DFT results

At the r²SCAN level, strontium yttrium oxide [Fd-3m, #227] (remark: without LO-TO splitting) shows a highest zone-center phonon frequency of 563 cm-1.